Task: estimate the r2SCAN with semicore states result for an In atom (bonded to 6 O at 2.10 to 2.44 Å) in amorphous oxide with a metal composition of In:Ga:Zn = 2:1:3 (defect-free quenched configuration #1) (remark: such values missed their lab check, which had only other elements; a learned potential made the glass).
Answer: quadrupole coupling C_Q of ¹¹⁵In 388 MHz

Q: What does LAK on r2SCAN geometries give for an In atom (neighbours O at 2.05, 2.06, 2.25 and 2.47 Å; H at 1.79 Å; nearest metal In at 3.05 Å; 1.79 Å from the defect) at an O vacancy holding two H (charge 0; as two H on metals; the missing O was bonded to 4 In; nearest metals In at 1.9 Å, In at 2.4 Å, In at 2.6 Å, In at 3.5 Å and In at 3.6 Å) in amorphous oxide with a metal composition of In:Ga:Zn = 2:1:1 (remark: such values missed their lab check, which had only other elements; a learned potential made the glass; includes a lasting rearrangement of the glass)?
A: The quadrupole coupling C_Q of ¹¹⁵In is -316 MHz and the field-gradient asymmetry η is 0.87.

Task: estimate the LAK on r2SCAN geometries result for an In atom (bonded to 6 O; 3.19 Å from the defect) at interstitial H (charge -1; as a hydroxyl; nearest metals In at 2.6 Å, In at 2.6 Å, In at 3.2 Å, Ga at 3.2 Å and In at 3.3 Å) in amorphous oxide of In and Ga in the atomic ratio 3:1 (remark: such values missed their lab check, which had only other elements; a learned potential made the glass; it may ionize in a larger cell; metals trap two of the electrons, and in HSE06 such forms are almost never as stable as charge +1).
Answer: quadrupole coupling C_Q of ¹¹⁵In -182 MHz

Q: What does LAK on r2SCAN geometries give for an In atom (bonded to 6 O at 2.06 to 2.45 Å) in a-InGaZnO4 model prepared by cooling at 3 K/ps (defect-free quenched configuration #2) (remark: such values missed their lab check, which had only other elements; a learned potential made the glass)?
A: The quadrupole coupling C_Q of ¹¹⁵In is 224 MHz.